Simulation summary

(100)-oriented Y3ZnN surface (space group Cmcm), film thickness 7.0 Å | LDA | work function φ 2.0 eV
Ca2LaGa6 (space group P-31m) | PBEsol | lattice parameter along the a axis 7.352 Å | lattice parameter c 4.337 Å
Ce3Rh2 (space group R-3) | MACE-MPA-0 (machine-learned potential) | formation energy from the elements -0.6 eV atom⁻¹
β′-Mg9Si5, Ir on the Si site (site 1 of 3), 1 of 10 replaced | PBEsol | ΔE_sub 0.3 eV
platinum disulfide (PtS2) (space group Pbca), ultrathin sheet, 1-layer | r2SCAN+rVV10 | cleaving energy 0.4 J/m2
TiVS3 (space group P21/m), Sb on the S site (4-fold site), 1 of 18 replaced | r2SCAN | lattice parameter along the a axis 6.103 Å | b-axis lattice constant 3.330 Å | lattice parameter c 8.532 Å | average distance from the impurity site to the 4 nearest atoms 2.699 Å | change in cell volume per atom 1.413 %
GeNO2 (space group Pm) | evGW0@r2SCAN | calculated largest gap near EF 6.471 eV | calculated energy of the lowest unoccupied state relative to the highest occupied state 6.471 eV
ZnMn2SnO6 (space group R3), neutral Mn antisite on the Sn site, 40-atom supercell | LDA | total spin moment ms of the cell 35 Bohr magnetons | largest local spin magnetic moment μ_spin 4.479 Bohr magnetons
Ta6Ni7 (space group R-3m), (10-11) surface, 4.1 Å film | EAM (force field) | γ_surf 2.4 J/m2
Mn4OsSi (space group P2/m) | HSEsol | net magnetization 2.5 μB per atom
MgPdF6 (space group R-3) | SG4 | calculated direct gap Eg,dir 1.930 eV
(110)-oriented Hf5Zn surface (space group P4/mmm), film thickness 6.7 Å | HSE03 | N(E) within ~0.2 eV of EF 1.208 states/eV per atom